Crystal	Symmetry	Method	Result
CoNi<sub>2</sub>Ge	P4/mmm	PET-OMat-S (machine-learned potential)	bulk modulus K 195 GPa
Pb3Zn3S2Se4	Cm	DFT (PBEsol)	harmonic mean of the directional hole effective masses 0.640 m_0